First-principles data

r2SCAN+rVV10 gives polar orthorhombic (Pca21) Hf0.75Zr0.25O2 with Ge on 6.25% of the cation sites (stress-free, one quasi-random Hf23Zr7Ge2O64 cell) a Ge effective coordination number of 5.6, an average length of bonds to Ge of 1.918 Å, a Hf effective coordination number of 6.5, an average length of bonds to Hf of 2.120 Å, a Zr effective coordination number of 6.7 and an average length of bonds to Zr of 2.139 Å.
r2SCAN+rVV10 predicts that (Ge, Ce) co-doped monoclinic Hf$_{0.5}$Zr$_{0.5}$O$_{2}$ (P21/c) with 3.12% Ge and 3.12% Ce on the cation sites (unstressed, disorder represented by a single Hf$_{15}$Zr$_{15}$GeCeO$_{64}$ quasirandom cell) has a Ge effective coordination number of 5.6, an average length of bonds to Ge of 1.931 Å, a Hf effective coordination number of 6.7, an average length of bonds to Hf of 2.127 Å, a Zr effective coordination number of 6.6 and an average length of bonds to Zr of 2.135 Å.